We ran PBEsol ΔSCF on r²SCAN+rVV10 geometries on a surface Zr atom (bonded to 7 O; 1.5 Å below the adsorbate-free surface's top heavy atom) beside reacted benzotriazole (split into C6H4N3 (on Zr) and H (on O)) on hydroxylated monoclinic ZrO2(-111), with 4.5 bridging OH per nm² (coverage 0.75 per nm²) (remark: its lab check passed, but had no case like this; other products may be lower; less sure for a transition metal in a compound) and found that its Zr 3d5/2 binding energy shift relative to the substrate peak is -0.22 eV.